First-principles data

| Crystal | Space group | Case | Method | Remark | Result |
|---|---|---|---|---|---|
| ZnO | - | Pd substituting for Zn, charge 0, spin 1, about Cs symmetry, nucleus: O with 3 Zn at 1.97 Å and 1 Pd at 2.14 Å, 2.14 Å from the atom with the most spin, mean of 2 alike | r2SCAN on HSE06 geometries | - | eQV_zz/h at the ¹⁷O nucleus -2.00 MHz; net spin within the atom's Voronoi cell 0.174 electrons |
| AlHI₂(a) → AlI₂(a) + H(a) on the Al-terminated (100) face of NiAl | - | - | r2SCAN+rVV10//rev-vdW-DF2 | this method puts whole depositions too far uphill; an adsorbate has partly split | reaction energy at infinite separation of the adsorbed species -0.02 eV |
| Mo substituting for Ni at the (011) twin boundary in MnP-type NiSi | - | 1.51 solute atoms per nm² | RPBE | not checked against measurements | lowest segregation energy relative to the same kind of site in bulk NiSi (negative if bound) -0.16 eV |
| non-crystalline InGaZnO₄ formed by cooling at 3 kelvin per picosecond | - | O atom (bonded to 2 Ga and 2 Zn; 2.71 Å from the defect) at interstitial H (charge -1; as H on metal; nearest metals Zn at 1.6 Å, Ga at 1.7 Å, Zn at 3.0 Å, Ga at 3.2 Å and In at 3.3 Å) | LAK on r2SCAN geometries | such values missed their lab check; a learned potential made the glass; usually not the lowest form at this charge; the sign means little, as η is near 1 | nuclear quadrupole coupling constant C_Q of ¹⁷O -2.31 MHz |
| monoclinic ZrO₂ | P2₁/c | vanadium substituting for Zr, total magnetic moment 1 μB for q = +2 and 0 μB for q = +1 | r²SCAN | the same atoms are lower as another defect; one charge would lose its carrier to a band; from an extrapolated curve; such values missed their lab check | relaxation energy in charge state +2, from the equilibrium geometry of charge state +1 0.86 eV; Huang–Rhys factor for lattice relaxation after the charge-state change +1 → +2, evaluated in charge state +2 23 |
| InP | - | C substituting for P adjacent to a P vacancy, lowest-energy structure taken separately for each charge | HSE | - | formation energy relative to the unstrained crystal at -1.5% hydrostatic volume strain, defect charge 0 -208 meV; formation energy relative to the unstrained crystal at +1.5% hydrostatic volume strain, defect charge 0 184 meV; formation energy shift for q = 0 under -2% in-plane biaxial strain on (001), energetically preferred orientation -374 meV; formation energy shift for q = 0 under +2% in-plane biaxial strain on (001), energetically preferred orientation 134 meV; formation enthalpy change of the defect in charge state 0 with uniaxial loading along [110] to -1% strain, preferred orientation -130 meV; formation enthalpy change of the defect in charge state 0 with uniaxial loading along [110] to +1% strain, preferred orientation 21 meV |
| the gas-phase ligand exchange TaH2(CH3)Cl2 + BH3 → TaH3Cl2 + BH2CH3 | - | - | ωB97X-D3(BJ) | - | ΔS of reaction at 1 bar and 298 K 22.0 J/(mol K); zero-point energy correction to the reaction enthalpy 2.4 kJ/mol |
| reaction 3 WOF4(g) + 3/2 (CH3)2NNH2(g) → W(s) + 2 WF6(g) + 3 CO(g) + 6 H2(g) + 3/2 N2(g) | - | - | rev-vdW-DF2 | this method missed its lab check, putting depositions too far uphill | ΔE_elec of reaction 6.42 eV; reaction free energy at 200 °C with each gas at 1 bar 0.07 eV; reaction free energy at 300 °C with each gas at 1 bar -0.96 eV; reaction free energy at 400 °C with each gas at 1 bar -2.00 eV |
| added Ir atom in a-Ta₂O₅ | - | charge state 0, averaged over the lowest-energy site in each cell | r²SCAN | a learned potential made the glass | Bader charge on the Ir atom 0.23 e; total magnetization 1 Bohr magnetons |
| 4-layer GaSe stack with AbbA BaaB AccA CaaC stacking | - | stacking listed bottom to top, anions in uppercase | optB86b-vdW | not checked against measurements | unit-cell parameter frozen at the single-layer value 3.773 Å; electrostatic potential difference (vacuum above minus vacuum below) -23.6 mV; 2D polarization Pz (+z upward, normal to the layers) -0.209 pC/m |
| chlorine loss from adsorbed SiCl₃I (SiCl₃I* → SiCl₂I* + Cl*) on the Si/Ti-terminated C54-TiSi₂(131) slab with bulk axes a < b < c | - | - | RPBE//rev-vdW-DF2 | it probably has a faster way to split; further bonds break past the saddle | energy of the activated complex relative to the reactant in the gas phase -0.65 eV |
| amorphous La₂Si₂O₇ network | - | reaction La-O + H2S → La-SH + H-O of one molecule with one La-O bond, one bond selected for low TS and product energies, r = 2.64 Å, CN(attacked La) = 9 O, CN(leaving O) = 3 La, angles to the bond at the leaving atom 95° and 138° | r2SCAN on r2SCAN+rVV10 geometries | not checked against measurements; a learned potential made the glass; other bonds change too; the search is unsure in glasses with a metal | energy of the pre-reaction complex relative to the gas-phase molecule and the bare glass -0.24 eV |
| the transition state of the gas-phase protolysis MoCp2Cl2 + CH3OH → Mo(CH3O)CpCl2 + CpH | - | triplet path | ωB97X-D3(BJ) | - | imag. freq. (abs. value) 1220 cm-1; Hirshfeld fragment charge (first reactant) 0.01 e; net spin population on the first reactant fragment 1.93 |
| gaseous Mg(OH)(Me-amd) | - | name: (N,N'-dimethylacetamidinato)(hydroxo)magnesium | ωB97X-D3(BJ) | - | Hirshfeld charge of the magnesium atom 0.64 e; Hirshfeld charge of the hydroxo ligand -0.41 e; net Hirshfeld charge on the N,N'-dimethylacetamidinato (Me-amd) ligand -0.23 e |
| non-crystalline In–Ga–Zn oxide with [In]:[Ga]:[Zn] = 3:1:1 | - | In atom (neighbours O at 2.08, 2.08, 2.10, 2.18 and 2.34 Å; nearest metal Zn at 3.13 Å; 4.15 Å from the defect) at an O vacancy holding one H (charge 0; as H on metal; the missing O was bonded to 2 In and 2 Zn; nearest metals Zn at 1.8 Å, In at 2.1 Å, Zn at 2.5 Å, In at 2.5 Å and Zn at 3.7 Å) | LAK on r2SCAN geometries | a learned potential made the glass; it may ionize in a larger cell; this form is never the stable one in HSE06 | atomic s spin population ρs in the PAW sphere 0.004 electrons; p component of the local spin magnetization in the PAW sphere 0.001 electrons; atomic d spin population ρd within the PAW radius 0.000 electrons |
| 4H-SiC | - | interstitial Ru atom, 4H polytype, charge +1, spin 1/2, about Cs symmetry, nucleus: Si with 4 C at 1.88 Å, 3.76 Å from the atom with the most spin | DD-PBE0 on HSE06 geometries | the isotropic part lacks core polarization | ²⁹Si Fermi contact term -28.5 MHz; anisotropic ²⁹Si hyperfine constant b (A∥ = a + 2b) -1.92 MHz |